compound  symmetry  system  functional  remark  result  experiment
β-cristobalite SiO₂  I4̄2d  -  DFT-PBEsol  -  static dielectric constant 4  SiO2 (amorphous, fused quartz): static permittivity 3.9 (at 1 MHz)
InSbSe3  R3m  -  DFT (LDA)  -  theoretical energy band gap 0.3 eV  InSbSe3 (α, orthorhombic): band gap 1.1 eV
Mg₂SnSiN₄  I4̄  substitutional Bi impurity at the Mg site (BiMg) (site 1 of 2), 1 in 8  BLYP  doubtful: it includes the strain energy of another functional's geometry  energy of substitution 6.0 eV  -
(110) ordered Si₁.₅Ge₀.₅C surface  C222₁  13.7 Å film  DFT-PBE  -  average distance from each atom to its closest neighbor 2.014 angstrom; film thickness (nucleus to nucleus) 13.51 angstrom; closest atom–atom distance 1.871 angstrom  -
CoPtGeSi  Pm  -  DFT-PBE  -  lattice parameter a 5.368 angstrom; length of lattice vector b 3.530 angstrom; c 6.060 angstrom; lattice parameter β (conventional cell) 90.64 °  -
Sn₂GeSi₃N₈  R3m  -  DFT-PBEsol  -  hole effective mass (harmonic mean over directions) 1.116 m0; arithmetic mean of the Voigt and Reuss shear moduli 151.4 GPa; Hill-averaged Young's modulus 373.1 GPa; C11 463.3 GPa; C12 131.9 GPa; C13 98.70 GPa  -
(001) NbPS surface  Immm  18.0 Å film  DFT-r2SCAN  -  DOS within ~0.2 eV of E_F 0.362 states/eV per atom  -
NiFe  -  (110) surface slab, about 9 Å thick ({100} on the underlying cubic axes), with Mn for the outermost Fe  DFT-PBE  -  average distance from each atom to its closest neighbor 2.493 angstrom; vertical distance between the top and bottom atoms 7.522 angstrom; shortest interatomic distance between a substituted site and the remainder of the film 2.535 angstrom  -